## ScZn$_2$AgO$_4$ in P-3m1, trigonal
r²SCAN results
bulk elastic modulus: 143 GPa

## Ca5Ag2Sb in I4/mcm, (102) surface
r²SCAN+rVV10 results
workfunction: 3.04 eV

## Cu2NiGe in Pmmn
r²SCAN+rVV10 results
formation energy: -0.08 eV/atom

## HfBaSe$_2$ in P6$_3$/mmc, hexagonal
r²SCAN+rVV10 results
formation energy: -1.55 eV/atom

## VCa$_6$O$_8$ in Fm-3m, cubic
r²SCAN+U results
formation energy: -3.15 eV/atom

## Sc3Zr5N8 in R-3m
r²SCAN+rVV10 results
magnetic moment per atom: 0.00 μB/atom

## MnLi$_2$C in P6/mmm, hexagonal
r²SCAN results
shear modulus G: 51 GPa
modulus of elasticity: 119 GPa

## Cu$_3$Sb (tricopper antimonide) in P-3, trigonal
r²SCAN results
shear modulus G: 23 GPa
modulus of elasticity: 63 GPa